Simulation summary

Task: estimate the MACE-MPA-0 (machine-learned potential) result for Sc2GaAlN4 (I-4) (+2.4% biaxial strain in the (001) plane, other dimensions held).
Answer: energy relative to the unstrained cell 12.22 meV/atom and mean in-plane stress, positive in tension 5.949 GPa

Task: estimate the DFT-PBEsol result for V6PdSb (Pm-3) (remark: doubtful: two programs disagree under PBEsol).
Answer: magnetic moment 0.1 μB per atom

Q: What does DFT-PBEsol give for AuCuZnAl (F-43m) (remark: without LO-TO splitting)?
A: The highest zone-center phonon is 241 cm⁻¹.

Q: What does PBEsol+SOC give for HfPdAgSn (F-43m)?
A: The density of states within about 0.2 eV of the Fermi level is 0.367 states/eV per atom and the mean Fermi velocity is 6.549 10⁵ m/s.

Q: What does hybrid DFT (HSE06) give for Ti4MoCu3 (P4/mmm) (on the lattice of Ti4MoRu3)?
A: The density of states within about 0.2 eV of the Fermi level is 0.603 states/eV per atom, the spin polarisation near the Fermi level is 7.41 % and the largest spin moment on one atom is 0.917 μB.

Task: estimate the DFT (LDA) result for Ga2S5 (C2/m).
Answer: hole mass (harmonic mean over directions) 0.824 m_e and highest zone-centre vibration of the computed cell 417.7 cm⁻¹

Q: What does HSE06+D3(BJ) give for hexagonal Sb2Te (+1.5% biaxial strain in the (10-10) plane)?
A: The computed band gap is 0.0 eV.

Q: What does DFT-PBEsol give for Be2Cd2Se3S (Cm)?
A: The electron effective mass is 0.17 electron masses.